1. PdCr2F8 (palladium chromium fluoride) (space group P-1): r²SCAN+U maximum local magnetic moment 2.39 Bohr magnetons, volume magnetization μ_0M 0.00 T, E(lowest non-FM order) − E(FM) -7 meV per magnetic atom
2. Fe3Ge2O8 (space group C2/m), temperature: 300: r²SCAN+U (remark: without scattering by spins) maximum directional κ_L at 300 K from the r2SCAN+U phonon Boltzmann transport equation 15.61 W m-1 K-1, κ_l,avg (300 K, isotopically pure, BTE, r²SCAN+U) 8.33 W m-1 K-1, r2SCAN+U phonon thermal conductivity in the a direction at 300 K from Boltzmann transport theory 4.48 W m-1 K-1, b-axis lattice thermal conductivity κ_l at T = 300 K from Boltzmann transport theory at the r²SCAN+U level 15.61 W m-1 K-1, κ_L along c at 300 K (r2SCAN+U, phonon BTE) 4.60 W m-1 K-1